ordered SnSe1.25S0.75 (space group Cm), +4.5% [001] uniaxial strain by MACE-MPA-0+D3(BJ) (machine-learned potential) → cell volume per atom 25.3 Å^3/atom
α-lithium metaborate, at 6 GPa by PW91 (remark: doubtful) → electron effective mass 1.68 mₑ